When a sheet of Pd3P2S8 (P-3m1) (2 layers) is calculated with LDA, the ionization potential (IP) is 6.04 eV.